Simulation summary

According to PBEsol, As2 Cd2 Sr1 in No. 164 has an E_f of -0.62 eV atom⁻¹.
According to PBEsol, GaAlP2 in P3m1 has an E_f of -0.48 eV atom⁻¹.
At the SCAN level, ZrTiSi in R3m (remark: doubtful: it includes the strain energy of another functional's geometry) shows an E_f of -0.28 eV atom⁻¹.
According to PBEsol, K1 Rb1 Te1 in No. 216 has an E_f of -0.99 eV atom⁻¹.
At the r2SCAN level, NbMo2Pt in P42/mmc shows an E_f of -0.21 eV atom⁻¹.
At the MS2 level, B6 Nb2 V1 in No. 166 (remark: doubtful: it includes the strain energy of another functional's geometry) shows an E_f of -0.69 eV atom⁻¹.
According to PET-OMAD-S (machine-learned potential), chalcopyrite magnesium germanium diphosphide has an E_f of -0.29 eV atom⁻¹.
According to r2SCAN, C1 N1 Zr2 in No. 166 has an E_f of -1.56 eV atom⁻¹.
At the optB86b-vdW level, C1 Mo2 N2 Nb1 in No. 156 shows an E_f of -0.67 eV atom⁻¹.
According to LDA, LiNbO2 in P63/mmc has an E_f of -2.77 eV atom⁻¹.
At the r2SCAN+D4 level, Al2PAs in R3m (remark: doubtful: it includes the strain energy of another functional's geometry) shows an E_f of -0.66 eV atom⁻¹.
According to PBEsol, Al3 P2 Sb1 in No. 156 has an E_f of -0.35 eV atom⁻¹.
Experiment gives CdSe (α, P63mc) a formation enthalpy of -146.8 kJ/mol (298.15 K, Knudsen/torsion effusion). According to r2SCAN, NaCl-type cadmium(II) selenide has an E_f of -0.65 eV atom⁻¹.
According to LDA, PtIn2 in Fm-3m has an E_f of -0.51 eV atom⁻¹.
According to LDA, TaRuCN in P3m1 has an E_f of -0.13 eV atom⁻¹.
According to PBE, Nb6 Sb1 Sn1 in No. 200 has an E_f of -0.23 eV atom⁻¹.